Calculated properties

| formula | symmetry | system | functional | result |
|---|---|---|---|---|
| Ca<sub>2</sub>HgSn | Fm-3m | - | TASK | theoretical direct gap E<sub>g</sub>,dir 0.352 eV |
| Mg<sub>2</sub>Cd<sub>2</sub>S<sub>3</sub>Te | P3m1 | (11-20) surface, 4.2 Å slab | sX-LDA | theoretical direct gap E<sub>g</sub>,dir 3.146 eV |
| AgZnGaTe<sub>3</sub> | Cm | (0 1 0) surface, 4.3 Å slab | AM05 | theoretical direct gap E<sub>g</sub>,dir 1.967 eV |
| K<sub>2</sub>SbBr<sub>5</sub> | C2 | - | HISS | theoretical direct gap E<sub>g</sub>,dir 2.444 eV; harmonic mean of the directional hole effective masses 0.866 m0 |